Calculated properties

1. hydroxylated anatase TiO2(001), with 4.7 terminal OH per nm², surface Ti atom (bonded to 6 O; 1.5 Å below the adsorbate-free surface's top heavy atom; one of 2 alike) beside intact adsorbed HfBr4, coverage 0.78 per nm²: r2SCAN ΔSCF on r2SCAN+rVV10 geometries (remark: its lab check passed, but had no case like this; the real surface's full reconstruction is left out; its calibration, in a metal, may not carry over; less sure, as electrons probably drifted into a level that the hole pulls down; less sure for a transition metal in a compound) Ti 2p3/2 core ionization energy (relative to the vacuum level of the surface with no adsorbate, calibrated using one experimental peak) 463.13 eV
2. P42/nmc-phase HfO2 whose cation sites are 6.25% Y and whose O sites are 1.56% vacant, the vacancies compensating the dopant, in-plane lattice fixed to the polar phase's (111) plane at -3% biaxial strain, most stable orientation of this phase, one Hf30Y2O63 special quasirandom structure: HSE06 on r2SCAN+rVV10 geometries (remark: not checked against measurements; the tetragonal cell is distorted, and is tetragonal only on average) highest occupied level relative to that of the polar Pca2_1 film, aligned at the anions -0.07 eV, conduction-band-minimum shift from the polar Pca21 film's value, anion-aligned 0.53 eV
3. AlN (aluminum nitride), point defect Li_{Al}, charge +1, spin 3/2, about C3v symmetry, nucleus: N with 3 Al at 1.87 Å and 1 Li at 2.01 Å, 3.28 Å from the atom with the most spin: r2SCAN on HSE06 geometries (remark: in a test radical the isotropic part was over 25% off the all-electron value) ¹⁴N isotropic hyperfine coupling constant 7.09 MHz, nitrogen-14 anisotropic hyperfine parameter (A∥ − a)/2 3.75 MHz
4. ordered PbZr0.5Ti0.5O3 [No. 160], point defect Ni_{Zr}: HSE (remark: not converged with the cell's size; less sure for a partly filled d or f shell; a charge may not be stable; the carriers may be the host's own; the host's gap is unsure; this method missed its lab check) (−4/−3) CTL above the VBM 3.84 eV, (−4/−3) CTL below the CBM 0.08 eV
5. amorphous InGaZnO_x (In/Ga/Zn molar ratio 3/2/1), O atom (bonded to 2 In and 1 Ga; 3.13 Å from the defect) at an O vacancy (charge 0; the missing O was bonded to 2 In and 2 Ga; nearest metals Ga at 1.7 Å, Ga at 1.8 Å, In at 2.0 Å, In at 2.4 Å and In at 3.5 Å): r²SCAN (remark: not checked against measurements; a learned potential made the glass; includes a lasting rearrangement of the glass; with the core hole its sign may differ) initial-state oxygen 1s core-electron binding energy minus its mean value in the film without defects -0.10 eV, O 1s binding energy shift without final-state effects, relative to the same atom in the absence of the defect -0.14 eV
6. bixbyite indium(III) oxide [No. 206], point defect Te_{O}, spin-polarized, total moment 1 μB at charge state +1 and 0 μB at charge state 0: DD-r2SCAN + one-dimensional multiphonon theory with HSE06 coupling (remark: one charge is never the lowest (negative U); other routes probably dominate; depends on where the coupling is taken; such values missed their lab check badly, and real capture can be far faster) electron trapping cross-section at room temperature, direct multiphonon mechanism, trap charge +1 before capture 6.1e-15 cm²
7. Ti6 cluster adsorbed on monolayer MoS2, lowest-energy structure found, unreacted with the surface: HSE06+D3(BJ)//r2SCAN+rVV10 (remark: the same calculation in r2SCAN+rVV10 missed its lab check; the intact adatom is only metastable; rests on an intact structure that is metastable against reacting with the surface) energy per atom to break the cluster up completely into isolated adatoms on the surface 1.02 eV
8. alpha-quartz silica [No. 154], nearest-neighbor Hf_{Si}–Na_{i} pair, spin-polarized, total moment 1 μB at charge state 0 and 0 μB at charge state -1: r²SCAN (remark: one charge is never the lowest (negative U); this method missed its lab check) (−1/0) CTL above the VBM 5.01 eV, (−1/0) CTL below the CBM 1.60 eV
9. TaI5 adsorbed on Si-terminated TaSi2(10-12) precovered with 6.5 I per nm², 1.53 nm² cell: optB88-vdW//rev-vdW-DF2 (remark: the same calculation in rev-vdW-DF2 missed its lab check on clean surfaces; the surface itself rearranges; an adsorbed state may be short-lived; it may split as it lands; the search may have missed a lower arrangement of the layer; the clean surface was searched harder than the layer; it binds differently on the clean surface) adsorption energy penalty vs. the clean surface (positive = weaker binding) 1.67 eV
10. InAs (F-43m) with Ca on 3.12% of the In sites (5.6×10²⁰ cm⁻³), periodic array of neutral dopants, at the undoped r2SCAN+rVV10 lattice, no spin-orbit coupling: LAK on r2SCAN geometries (remark: the same calculation in HSE06 missed its lab check) blue shift of the absorption edge 0.415 eV, optical effective mass of holes m*_opt 0.568 m0, bare plasma frequency ωp 1.16 eV
11. a-GaZnO (Ga:Zn = 2:1), O atom (bonded to 1 Ga and 2 Zn; 2.53 Å from the defect) at an O vacancy with one H 2.5 Å away (charge -1; as H on metal; the missing O was bonded to 2 Ga and 2 Zn; the metals nearest to the vacant site are Zn at 1.6 Å, Ga at 2.1 Å, Ga at 2.2 Å, Zn at 2.4 Å and Ga at 3.6 Å): LAK on r2SCAN geometries (remark: such values missed their lab check; a learned potential made the glass; metals trap two of the electrons) C_Q(¹⁷O) 4.89 MHz
12. diffusion of the interstitial O along the coincidence interface of Al3Sc(111) with Si-terminated 3C-SiC(111), domain-matched at 4:13 surface unit cells, 13.9° twist, SiC carrying strains of 4.1% and 4.1%: RPBE (remark: the same calculation in r2SCAN missed its lab check; an idealized interface) energy of the defect at the boundary minus that of the same defect in bulk Al3Sc -1.28 eV
13. gaseous PH2(SMe), name: (methanethiolato)phosphine: binary-encounter-Bethe (BEB) theory on G0W0 levels//ωB97X-D3(BJ) (remark: not checked against measurements) total electron-impact ionization cross section Q_ion(70 eV) 11.7 Å², total electron-impact ionization cross section Q_ion(100 eV) 11.0 Å², total electron-impact ionization cross section Q_ion(200 eV) 8.24 Å², total electron-impact ionization cross section Q_ion(500 eV) 4.61 Å², total electron-impact ionization cross section Q_ion(1000 eV) 2.74 Å²
14. alpha-Al2O3 [R-3c], interstitial Ta, net spin 1 μB at charge 0 and 2 μB at charge -1, in a metastable form at charge 0: HISS (remark: one charge is never the lowest (negative U); the spin is unsure; one vibration describes it poorly; from an extrapolated curve; such values missed their lab check) SHR in charge state -1, from the geometry of charge state 0 51
15. reaction MoO2(acac)2* → MoO2(CH3C(O)CHC(CH2)O)(acac)* + H* on Mo(321) precovered with 9.0 NH per nm², 1.67 nm² cell, acac: acetylacetonate: r2SCAN+rVV10//rev-vdW-DF2 (remark: the same calculation in rev-vdW-DF2 missed its lab check on clean surfaces' barriers; the layer rearranges into a higher form than its reference, and a lower one may exist; the search may have missed a lower arrangement of the layer) intrinsic activation energy of the surface step, from the adsorbed reactant 0.62 eV, energy of the activated complex relative to the reactant in the gas phase -3.78 eV
16. Si (silicon), nearest-neighbor N_{Si}–C_{i} pair, spin-polarized, total moment 1 μB at charge state 0 and 0 μB at charge state -1: r²SCAN (remark: this method missed its lab check) (−1/0) CTL above the VBM 0.72 eV, (−1/0) CTL below the CBM 0.06 eV